First-principles data

At the HSE06 level, Mg$_3$In$_2$Si$_3$O$_{12}$ (P2$_1$/c) shows a calculated band gap of 5.3 eV. At the HSEsol level, Li2Ba2Mg2Al2GeSiN8 (P-4) shows a density of 4.54 g/cm³ and an energy above competing phases of 17 meV/atom. According to r²SCAN, Rb2Ti6O6N3 (P-31m) has a volume of 12 Å³/atom. At the DD-r2SCANH with spin-orbit coupling level, Cs$_{11}$La$_{13}$N$_2$S$_{23}$ (Pm) shows a calculated band gap of 2.6 eV.